DFT results

crystal  space group  case  method  remark  result
reaction in which aqueous H₂O₂ oxidizes the silicon–silicon bond of the SiF₃-Si(GeH₃)₃ cluster model for SiGe  -  stepwise oxidation mechanism, 3 additional explicit waters, etchant concentration 1 mol/L  ωB97M-V/SMD//B3LYP-D4  this method missed its lab check  gas-phase electronic part of the Gibbs energy barrier at 25 °C -6.6 kJ/mol; continuum solvation part of the Gibbs energy barrier at 25 °C 12.9 kJ/mol; zero-point part of the Gibbs energy barrier at 25 °C 1.4 kJ/mol; thermal enthalpy part of the Gibbs energy barrier at 25 °C -2.8 kJ/mol; entropic (-TΔS) part of the Gibbs energy barrier at 25 °C 62.8 kJ/mol
V interstitial in a-MoN  -  largest interstitial voids as initial sites, relaxed, arithmetic mean over sites  PBEsol on r2SCAN geometries  the same calculation in r2SCAN missed its lab check; a learned potential made the glass; single hops understate the barrier to diffusion  barrier of the easiest single hop 1.27 eV; solution energy at the easiest hop's saddle (against bulk V) -0.07 eV
ordered Hf₀.₅Zr₀.₅O₂  P2₁, No. 4  La_Hf center, chemically ordered alloy  DD-RSH-CAM  less sure for a partly filled d or f shell; this method missed its lab check  transition level above valence band (+1/-1) 1.62 eV
CH₂C(C)NH₂ adsorbed on the Co/Si termination of CoSi₂(110)  -  -  rev-vdW-DF2  -  C-N bond length within the adsorbate 1.46 Å; N-H bond length within the adsorbate 1.03 Å
corundum (Al₂O₃)  -  Sc_Al center, charge +1, spin 1/2, about C1 symmetry, nucleus: Al with 6 O at 1.84 to 1.97 Å, 1.92 Å from the atom with the most spin  PBEsol on HSE06 geometries  -  net spin on the atom (in its Voronoi cell) -0.002 electrons
ZnO  P6₃mc, No. 186  wurtzite-type, pure shear stress on (0001) along [1-100] added to a fixed isotropic tension of 2 GPa, cell otherwise relaxed, stress and strain taken from the prestressed state  r²SCAN  -  volume change (at 36.8% shear strain) -6.4 %; volume change (at 38.5% shear strain) -7.0 %
B on Si's site with added H near the interface of pseudomorphic Si0.75Ge0.25 on Si(001)  -  7.6 Å into the Si0.75Ge0.25 from interface 1  HSE  one site in one model; not checked against measurements  binding energy (positive if bound) relative to interstitial H 8.3 Å into the Si0.75Ge0.25 (Fermi level at the VBM of Si0.75Ge0.25) 0.85 eV; binding energy (positive if bound) relative to interstitial H 8.3 Å into the Si0.75Ge0.25 (Fermi level at mid-gap of Si0.75Ge0.25) 0.85 eV; binding energy (positive if bound) relative to interstitial H 8.3 Å into the Si0.75Ge0.25 (Fermi level at the CBM of Si0.75Ge0.25) -0.05 eV
bulk AlSb (F-43m) in which 1.56% of the antimony sites are occupied by oxygen (impurity density 2.7×10²⁰ cm⁻³)  -  neutral dopant array, unrelaxed cell (undoped r2SCAN+rVV10 lattice), site symmetry 3m, SOC off  LAK on r2SCAN geometries  not checked against measurements  shift on doping of the lowest level into which the valence band edge splits (majority spin) -0.064 eV; spectral weight of the lowest level into which the valence band edge splits (majority spin) 18 %; shift on doping of the second-lowest level into which the valence band edge splits (majority spin) -0.018 eV; spectral weight of the second-lowest level into which the valence band edge splits (majority spin) 62 %; shift on doping of the third-lowest level into which the valence band edge splits (majority spin) 0.087 eV; spectral weight of the third-lowest level into which the valence band edge splits (majority spin) 14 %
otherwise uncovered GaN(11-20)  -  reaction H2O(g) + Cl* → OH* + HCl(g) (exchange with a surface group; the molecule's H atom bonds to the surface group's Cl atom, and the rest of the molecule stays on the surface) at a surface Ga atom, H* on a neighboring N, 1.14 nm² periodic cell  RPBE//r2SCAN+rVV10  not checked against measurements  adsorption energy before reaction (negative if bound) -0.99 eV; reaction energy (from the separated reactants to the separated products) 0.58 eV
(10-10)-oriented β-Si₃N₄ with 4.5 NH₂ and 4.5 NH surface species per nm²  -  band of the scissor of NH2 bonded to Hf and Si (mixed with the scissor of NH2 bonded to Si; one mode per cell) at the reacting site after the step N-H* + Hf(NMe2)4 → N-Hf(NMe2)3* + HNMe2, cell area 1.3 nm²  r2SCAN+rVV10  not checked against measurements; the product may have lower forms  infrared intensity (per cell, field normal to the surface) 1.7 km/mol
the reaction HCOOH* → HCOO* + H* on Ru(0001) precovered with 2.9 CH2CHCH2 per nm²  -  1.02 nm² cell  r2SCAN+rVV10//rev-vdW-DF2  the same calculation in rev-vdW-DF2 missed its lab check on clean surfaces' barriers  activation barrier from the adsorbed reactant 0.11 eV; reverse activation barrier from the separately adsorbed products 1.57 eV; energy of the transition state less that on the clean surface, both relative to the gas -0.16 eV
fivefold site of ScF₃(100)  -  ligand transfer F* + Zn(CH3)2 → CH3* + ZnF(CH3), which hands CH3 to a top Sc atom (originally bonded to 5 F), 1.62 nm² surface cell  HSE06-D3(BJ)//r2SCAN+rVV10  not checked against measurements; the product has a lower form  reaction energy (from the separated reactants to the separated products) 2.09 eV